Computed values

RPBE on r2SCAN geometries run on hexagonal ZrB2 (P6/mmm, No. 191), vacancy-mediated Hf diffusion, replacing zirconium, with a zirconium-site vacancy as its partner (remark: not checked against measurements; activation energies built on it missed their lab check) finished: migration energy in the (001) plane = 6.01 eV, upper-bound activation energy for migration in three dimensions = 7.96 eV, energy of the highest solute–vacancy exchange transition state above the lowest-energy solute–vacancy pair = 6.01 eV
r2SCAN+rVV10 run on (0001) surface of β-Si3N4 covered with NH2 (6.0 nm⁻²) and NH (6.0 nm⁻²), reaction Al-N-H* + SiH2I2 → Al-N-SiH2I* + HI (next cycle's ligand exchange; following N-H* + AlMe3 → N-AlMe2* + CH4 and then N-AlMe2* + NH3 → N-AlMe(NH2)* + CH4 and then N-AlMe(NH2)* + NH3 → N-Al(NH2)2* + CH4; the grafted Al is bonded to one N and two NH2 of the surface), 1.50 nm² surface cell (remark: not checked against measurements) finished: initial-state adsorption energy ΔE_ads (negative if energetically favourable) = -1.69 eV, energy of reaction ΔE_r (reactants and products both separated) = -0.25 eV, reaction energy at the best site found, after byproduct desorption and relative to the separated reactants = -0.37 eV, reaction energy from isolated reactants to adsorbed products (before desorption) = -1.56 eV, E_des of the gas-phase product = 1.31 eV
PBEsol on HSE06 geometries run on rutile SnO2 (P42/mnm), Ga on Sn's site next to In on Sn's site, charge -1, spin 1/2, about Cs symmetry, nucleus: Sn with 6 O at 2.04 to 2.07 Å, 4.78 Å from the atom with the most spin finished: local spin population from Voronoi analysis = -0.001 electrons
binary-encounter-Bethe (BEB) theory on G0W0 levels//ωB97X-D3(BJ) run on gaseous NbF5(NCMe), name: (acetonitrile)pentafluoroniobium (remark: not checked against measurements) finished: electron-impact TICS at 15 eV = 0.230 Å², electron-impact TICS at 20 eV = 2.82 Å², electron-impact TICS at 30 eV = 7.80 Å², electron-impact TICS at 50 eV = 13.0 Å², electron-impact TICS at 70 eV = 15.0 Å², electron-impact TICS at 100 eV = 15.9 Å²
HSE06 on r2SCAN geometries run on amorphous In-Ga-Zn oxide (In:Ga:Zn = 1:2:1), O atom (bonded to 2 Ga and 1 Zn; 2.76 Å from the defect) at interstitial H (charge -1; as a hydroxyl; nearest metals Zn at 2.5 Å, Ga at 2.5 Å, Ga at 2.6 Å, Zn at 2.9 Å and Ga at 3.1 Å) (remark: such values missed their lab check; a learned potential made the glass; it may ionize in a larger cell; metals trap two of the electrons, and in HSE06 such forms are almost never as stable as charge +1; includes a lasting rearrangement of the glass) finished: ¹⁷O quadrupole coupling constant (C_Q) = 5.49 MHz
GGA-PBEsol run on (110) superlattice composed of the perovskites BaTiO3 and BaZrO3, 2 and 2 cation planes in turn, stress-free, space group Pma2, pseudocubic axes a ≤ b (remark: not checked against measurements) finished: a-axis lattice constant = 4.059 Å, b = 4.059 Å, length of lattice vector c = 4.158 Å, volume per f.u. = 68.51 Å3, avg. ∠M–X–M (X = anion linking MX₆ octahedra) = 175.4 deg, maximum deviation of the cell angles from 90° = 0.1 deg
r²SCAN run on c-Si, substitutional Au atom adjacent to Li in an interstitial position, total magnetization (μB): 2 for q = 0, 1 for q = -1 (remark: the spin is unsure; other motions may carry the capture; the carrier moves to other atoms on the way, and a lower barrier may exist; such barriers missed their lab check, and real ones can be far lower) finished: non-radiative electron-capture barrier by Marcus theory, starting from charge state 0 = 0.08 eV
PBEsol on HSE06 geometries run on cubic C (Fd-3m, No. 227), substitutional Ge atom adjacent to a C self-interstitial, charge +1, spin 1/2, about C1 symmetry, nucleus: C with 4 C at 1.47 to 1.58 Å, 2.24 Å from the atom with the most spin, mean of 2 alike finished: ¹³C Fermi contact term a = 17.9 MHz, anisotropic ¹³C HFC A_aniso (A∥ = A_iso + 2A_aniso) = 2.85 MHz, local spin population from Voronoi analysis = 0.021 electrons
GGA-PBEsol run on Y- and Cl-doped o-ZrO2 (Pca2₁), Y on 6.25% of cation sites and Cl on 3.12% of anion sites, stress-free, one SQS (Zr30Y2O62Cl2), homogeneous switching, polar layers become spacers and spacers become polar (remark: not checked against measurements) finished: ΔE between final and initial polarization states, E_final − E_initial, with dopants kept on their original sites = 51.6 meV per formula unit, P_sp (half the switching charge along c) = 45.9 μC/cm2
r2SCAN molecular dynamics run on fluorinated monoclinic HfO2(-111), with 18.3 F per nm², one impact of a neutral 50 eV Ne atom, incident along the normal, aimed at a point 0.1 Å from the highest Hf atom, on a line that passes 0.54 Å from F 1.8 Å above the top and 0.10 Å from Hf at the top, slab at 0 K, depths below the host's highest atom, negative above it (remark: one trajectory, not a mean) finished: instantaneous projectile kinetic energy (t = 0.6 fs) = 49.99 eV, instantaneous projectile kinetic energy (t = 3.6 fs) = 49.77 eV, instantaneous projectile kinetic energy (t = 6.6 fs) = 46.08 eV, instantaneous projectile kinetic energy (t = 10 fs) = 22.93 eV, instantaneous projectile kinetic energy (t = 15.1 fs) = 16.03 eV, instantaneous projectile kinetic energy (t = 20.7 fs) = 15.34 eV
HSE06 on r2SCAN geometries run on amorphous indium gallium oxide with an atomic In:Ga ratio of 1:5, Ga atom (bonded to 4 O; 3.34 Å from the defect) at an O vacancy (charge +2; the missing O was bonded to 1 In and 2 Ga; nearest metals Ga at 2.2 Å, In at 2.3 Å, Ga at 2.7 Å, Ga at 2.9 Å and Ga at 3.3 Å) (remark: such values missed their lab check; a learned potential made the glass) finished: ⁷¹Ga quadrupole coupling C_Q (eQV_zz/h) = 11.3 MHz
ωB97M-V/SMD//B3LYP-D4 run on aqueous peroxyacetic-acid/HF oxidation of the Si-Ge bond in SiH(GeH3)(OH)-GeH3 (a SiGe cluster model), explicit solvation +3 H2O, 1 M etchant, components pre-bound, alternative to the lowest path located, stepwise oxidation (remark: this method missed its lab check; ωB97M-V's barriers for Ge and SiGe are far above those from measured etch rates) finished: Gibbs energy of activation at 25 °C taken as the largest increase from the reactants or any preceding minimum = 88.2 kJ mol⁻¹
DFT-LDA run on polar orthorhombic (Pca21) HfO2 with Se on 3.12% of the anion sites, no applied stress, Hf32O62Se2 model cell, single-domain crystal, axis convention: 1 the longest axis, 3 parallel to P on the fluorite-referenced branch (remark: not checked against measurements) finished: C11 = 401 GPa, C22 = 360 GPa, C33 = 354 GPa, C23 = 134 GPa, C13 = 130 GPa, C12 = 188 GPa
r2SCAN+rVV10 run on Mg3CdTe4 (P-43m), Cu on Mg's site, an ordered alloy finished: Bader charge of the Cu atom in charge state +1 = 0.35 e, Bader charge of the Cu atom in charge state 0 = 0.35 e, Bader charge of the Cu atom in charge state -1 = 0.24 e
PBEsol on rescaled r2SCAN geometries run on trigonal Pd2Al3 (P-3m1, No. 164), free-standing (10-10) slab, 1.17 nm thick,, 10 atomic layers, Al-terminated on both sides, T = 300 K, transport along [0001] (remark: not checked against measurements) finished: width-normalized ballistic conductance at ΔE_F = -0.2 eV = 4.77 G₀/nm, width-normalized ballistic conductance at ΔE_F = -0.1 eV = 4.74 G₀/nm, width-normalized ballistic conductance at ΔE_F = +0.1 eV = 5.40 G₀/nm, width-normalized ballistic conductance at ΔE_F = +0.2 eV = 5.86 G₀/nm
rev-vdW-DF2 run on PtSSe (S-Pt-Se from the top) on HfS2 in the AbC BcA stacking, stacking sequence read from the bottom up, capital letters denote anions, lattice-matched by strain (remark: not checked against measurements) finished: theoretical band gap E_g = 0.5 eV
harmonic transition-state theory on r2SCAN+rVV10//rev-vdW-DF2 run on the reaction Si2H6* → SiH3SiH2* + H* on Si-terminated Mo3Si(110) precovered with 17.0 O per nm², 1.35 nm² cell (remark: the same calculation in rev-vdW-DF2 missed its lab check on clean surfaces' barriers; the layer has a lower arrangement that the search missed; the barrier may be too high, as the path starts above the reactants' lowest state; the surface itself rearranges; counts from the reactant's rearranged layer; the top may be too high, as its layer is in a higher form than the reactant's; the search may have missed a lower arrangement of the layer; may include a further rebuilding of the surface) finished: base-10 logarithm of the reaction probability per incident gas molecule at 300 °C, if not blocked by the layer = -39.2
HSE06 on r2SCAN geometries run on amorphous In-Zn oxide (In:Zn = 5:1), O atom (bonded to 3 In and 1 Zn; 3.12 Å from the defect) at an O vacancy (charge 0; the missing O was bonded to 4 In; nearest metals In at 1.9 Å, In at 2.3 Å, In at 2.5 Å, In at 2.7 Å and Zn at 3.1 Å) (remark: such values missed their lab check; a learned potential made the glass; it may ionize in a larger cell) finished: ¹⁷O quadrupole coupling constant (C_Q) = 3.88 MHz
RPBE//r2SCAN+rVV10 run on Si0.5Ge0.5(100)-(2×1), with one H on each dimer atom, reaction Si-H* + Ti(NMe2)4 → Si-Ti(NMe2)3* + HNMe2 (ligand exchange on a hydrogen-ended surface), 1.22 nm² cell (remark: not checked against measurements; one random arrangement of the alloy) finished: binding energy before reaction (negative if bound) = 0.54 eV, E_rxn (separated products vs. separated reactants) = 0.70 eV, reaction energy from separated reactants to adsorbed products, before desorption = 1.41 eV, desorption energy of the gas-phase product = -0.70 eV
HSE run on N-decorated O vacancy near the interface of amorphous ZrO2 on amorphous SiO2, 0.3 angstroms inside the ZrO2 (amorphous) from interface 1 (remark: one site in one model) finished: net spin magnetic moment in charge state -1 = 0.00 Bohr magnetons, d_min of the N atom (bond to Si, q = -1) = 1.671 Å, intrinsic atomic orbital charge, N atom, q = -1 = -1.06 e
optB86b-vdW on r2SCAN geometries run on tetragonal Mo2N (I41/amd, No. 141), Pd substituting for Mo (remark: not checked against measurements; the host's order may not be its lowest; the perfect host can distort, which makes this less sure; may not be converged with the cell's size) finished: solution energy of Pd relative to bulk Pd and bulk Mo = 0.75 eV
rev-vdW-DF2 run on tetragonal MoSi2(110) (Mo/Si-terminated) with O in a subsurface interstitial site, O coverage 5.6 atoms/nm² (3 per cell), most weakly bound atom at its most stable site 2.15–4.3 Å below the surface, the rest staying adsorbed finished: lowest of three vibrational eigenfrequencies with only the O atom free to move = 461 cm-1, frequency ν of the second stiffest of the three localized O modes with the host held fixed = 486 cm-1, O vib. freq. (fixed host, max. of 3 modes) = 612 cm-1
TASK run on Al on Hf's site near the interface of monoclinic HfO2(001) on amorphous SiO2, 0.6 Å into monoclinic HfO2 from interface 2, site bonded to 7 O (remark: one site in one model; the same calculation in HSE06 missed its lab check) finished: E_t − E_V (0/-1, m-HfO2) = 0.27 eV
r2SCAN on HSE06 geometries run on wurtzite GaN, As substituting for N adjacent to F substituting for N, charge +1, spin 1/2, about C1 symmetry, nucleus: Ga with 3 N at 1.93 to 1.94 Å and 1 As at 2.31 Å, 3.69 Å from the atom with the most spin (remark: this charge is never the stable one) finished: ⁶⁹Ga quadrupole coupling constant = 7.50 MHz, local spin population from Voronoi analysis = 0.010 electrons